At the r²SCAN+rVV10//rev-vdW-DF2 level, MoO2Br2(a) → MoO2Br(a) + Br(a) on the Mo(110) surface with a preadsorbed zinc density of 14.3 atoms/nm² (simulation cell of 1.12 nm² in the surface plane) (remark: the same calculation in rev-vdW-DF2 missed its lab check on clean surfaces' barriers; the barrier may be far too high, as the path may not begin at the reactant's lowest pose; DFT didn't follow the whole path) shows an intrinsic activation energy of the surface step, from the adsorbed reactant of 0.48 eV and an E_TS − E(gas-phase reactant) of -1.34 eV.
According to r²SCAN+rVV10//rev-vdW-DF2, the reaction CH2CCCHCHC* → CHCCCHCHC* + H* on Rh(211) (remark: the same calculation in rev-vdW-DF2 missed its lab check; the slab's lower magnetic state isn't used) has an intrinsic activation energy of the surface step, from the adsorbed reactant of 0.69 eV.
According to optB88-vdW//rev-vdW-DF2, the splitting of an adsorbed C2H6 molecule into 2 CH3 adspecies on Ru(0001) (remark: the same calculation in rev-vdW-DF2 missed its lab check) has an intrinsic activation energy of the surface step, from the adsorbed reactant of 2.17 eV and an E_TS − E(gas-phase reactant) of 1.86 eV.